Calculated properties

| formula | method | remark | log10 of the site-normalized backward rate constant in s⁻¹ at unit coverages, 300 °C |
|---|---|---|---|
| reaction Ru(CH3)Cp(CO)2* + O* → Ru(cyclo[CCHCHCHCH])(CH3)(CO)2* + OH* on Ru(0001) | harmonic transition-state theory on rev-vdW-DF2 | this method missed its lab check on barriers; a ligand is bound by another atom than usual; an adsorbate's ring lies on the surface, and has nearly left its metal | -4.7 |